Fe substituting for Cr in CrCuAl2 (P4/mmm) (1 in 8) was studied in PBEsol, where its density of states N(E) averaged over approximately EF ± 0.4 eV equals 0.559 states/eV per atom, its electron spin polarization in an energy window around EF equals 2.62 %, its net μ_spin per cell equals 10.55 μB and its largest local spin magnetic moment μ_spin equals 1.586 μB.

Within PET-MAD-S 1.6 (machine-learned potential), RaCd₂P₂ (radium cadmium phosphide) (I4/mmm, tetragonal) is found to have a ΔEf of -0.64 eV/atom.

a (100)-oriented In₅PAs₂Sb₂ surface (Imm2, orthorhombic) (4.4 Å thick) was studied in HSE06, where its electron affinity equals 3.39 eV.

intermetallic Au₆Cu₇ (R3̄m, rhombohedral) was studied in r2SCAN+SOC (remark: doubtful: it includes the strain energy of another functional's geometry), where its ΔEf equals 0.00 eV/atom.

Zn₂ZrTi₂SnO₁₀ (Cm, monoclinic) was studied in SevenNet-0 (machine-learned potential), where its modulus of rigidity (Hill average) equals 44.38 GPa, its Hill-averaged Young's modulus equals 121.0 GPa, its maximum phonon frequency at Γ (simulation cell) equals 727.4 1/cm, its ΔH_mix relative to Zn₂ZrTi₃O₁₀ (Cm) and Zn₂ZrSn₃O₁₀ (Cm) equals 16.24 meV per atom, its Poisson's ratio (Hill) equals 0.363 and its polycrystalline longitudinal sound velocity equals 6.542 km/s.

Within PBEsol, Sr₂Ir₂Si₅Ge (Amm2, orthorhombic) is found to have a V/N of 18.3 Å³ per atom.

Within PBEsol, intermetallic Sc₅Ir₄Ga (P4/mmm, tetragonal) is found to have a frequency of the lowest Γ-point optical mode (negative values denote imaginary frequencies) of 56.08 1/cm.

Within HSE03, the (110) surface of MgZrRuRh (F-43m) (4.5 Å film) is found to have a density of states N(E) averaged over approximately EF ± 0.2 eV of 0.660 states/eV per atom.

Eu₂Cu₃AuGe₄ (europium copper gold germanide) (C222, orthorhombic) was studied in PBEsol, where its ΔEf equals -0.53 eV/atom.

A silver substitutional on gold (AgAu) in L12-ordered Au₃Cu (1/24 substitution) was studied in HSE06, where its density of states N(E) averaged over approximately EF ± 0.4 eV equals 0.238 states/eV per atom.

A neutral Sn vacancy in MgSnO2 (Aem2) (32-atom cell, from the pure elements) was studied in LDA (remark: doubtful: it includes the strain energy of another functional's geometry), where its defect formation enthalpy ΔHf equals 1.12 eV.

Neutral platinum on the nickel site (PtNi) in intermetallic Pt₂NiCu₅ (Pbam, orthorhombic) (32-atom host supercell, chemical potentials taken from the elemental phases) was studied in HSE06 (remark: doubtful: it includes the strain energy of another functional's geometry), where its defect formation enthalpy ΔHf equals -0.26 eV.